Computed values

| Formula | Space group | Theory | Result |
|---|---|---|---|
| Cs2NiTe3 | P21/m | HSE06 | calculated smallest direct gap 1.47 eV; calculated band gap with SOC 1.36 eV |
| CaB2C2 | I4/mcm, No. 140 | HSE06 | calculated smallest direct gap 1.69 eV |